SevenNet-l3i5 (machine-learned potential) predicts that tetragonal TiAg$_{2}$ in P4/nmm has a formation energy from the elements of -0.07 eV/atom. SCAN gives hexagonal HfTi$_{2}$S$_{3}$ in P$\bar{6}$2c (remark: doubtful: it includes the strain energy of another functional's geometry) a formation energy from the elements of -1.66 eV/atom. RPA@r2SCAN predicts that trigonal Ti$_{2}$Re in P$\bar{3}$m1 has a formation energy from the elements of -0.28 eV/atom. r2SCAN predicts that hexagonal NaZnSb in P$\bar{6}$m2 has a formation energy from the elements of -0.37 eV/atom. BLYP gives rhombohedral MgSc$_{2}$HfO$_{6}$ in R3 a formation energy from the elements of -3.55 eV/atom. r2SCAN predicts that Sr2Li2CoO2S2 in I4/mmm (remark: doubtful: the cell isn't fully relaxed) has a formation energy from the elements of -1.97 eV/atom. PET-OMAD-S (machine-learned potential) gives RhPt in R-3m a formation energy from the elements of -0.02 eV/atom. PBEsol gives Heusler TiFe$_{2}$Sn in Fm$\bar{3}$m a formation energy from the elements of -0.35 eV/atom. HSE06 predicts that trigonal MgCd$_{2}$As$_{2}$ in P$\bar{3}$m1 (remark: doubtful: it includes the strain energy of another functional's geometry) has a formation energy from the elements of -0.32 eV/atom. PBEsol predicts that monoclinic Ba$_{4}$As$_{2}$ClBr in P2/m has a formation energy from the elements of -1.70 eV/atom. TPSS gives rhombohedral Mo$_{2}$GaC in R3m a formation energy from the elements of -0.18 eV/atom. RPA@PBEsol predicts that CrPt2 in Immm (remark: not the ground state; doubtful: it includes the strain energy of another functional's geometry) has a formation energy from the elements of -0.27 eV/atom. PET-MAD-S 1.6 (machine-learned potential) gives tetragonal Al$_{3}$P$_{2}$As in I$\bar{4}$m2 a formation energy from the elements of -0.69 eV/atom. PET-MAD-S 1.6 (machine-learned potential) gives rhombohedral SrPbSe$_{2}$ in R$\bar{3}$m a formation energy from the elements of -1.53 eV/atom. r2SCAN+D4 gives trigonal CdHg$_{4}$Zn$_{3}$S$_{8}$ in P3m1 a formation energy from the elements of -0.59 eV/atom. LDA gives orthorhombic Pb$_{4}$SnTe$_{5}$ in Immm a formation energy from the elements of -0.34 eV/atom. optB86b-vdW gives CaZn2AlSi in Imm2 a formation energy from the elements of -0.35 eV/atom. LDA predicts that monoclinic LuNbSe$_{4}$ in C2/c (remark: doubtful: it includes the strain energy of another functional's geometry) has a formation energy from the elements of -1.02 eV/atom. vdW-DF-cx predicts that thortveitite-type In$_{2}$Si$_{2}$O$_{7}$ has a formation energy from the elements of -2.37 eV/atom. HSE06 predicts that Al3BPAsSb2 in Amm2 has a formation energy from the elements of -0.09 eV/atom. MS0 gives orthorhombic Ba$_{2}$Sr$_{3}$Pd in Immm a formation energy from the elements of -0.21 eV/atom. r2SCAN predicts that hexagonal LaIr$_{3}$Rh$_{2}$ in P6/mmm has a formation energy from the elements of -0.38 eV/atom. BEEF-vdW gives Pt3S2Se2Te2 in P3m1 a formation energy from the elements of -0.30 eV/atom. HSE06 gives tetragonal Sc$_{2}$GaAlN$_{4}$ in P4mm a formation energy from the elements of -1.33 eV/atom. HSE06 predicts that tetragonal Sr$_{2}$RuAgN in P4/mmm has a formation energy from the elements of -0.34 eV/atom. LDA gives PbSi3CGe3 in Pmm2 a formation energy from the elements of 0.29 eV/atom. WC gives tetragonal CaPdAuP$_{2}$ in I$\bar{4}$m2 a formation energy from the elements of -0.70 eV/atom. SevenNet-0 (machine-learned potential) gives hexagonal Zr$_{4}$InN$_{2}$S in P$\bar{6}$m2 a formation energy from the elements of -1.35 eV/atom. SCAN+rVV10 gives Sr2IrPdN2 in Pmmm a formation energy from the elements of -0.69 eV/atom. optB86b-vdW predicts that BaAu2ZnGa in I-4m2 has a formation energy from the elements of -0.56 eV/atom. SCAN predicts that monoclinic RbKO$_{2}$ in C2/c has a formation energy from the elements of -1.22 eV/atom. MACE-MPA-0 (machine-learned potential) predicts that rhombohedral SrLa$_{2}$SnO$_{6}$ in R3 has a formation energy from the elements of -2.94 eV/atom.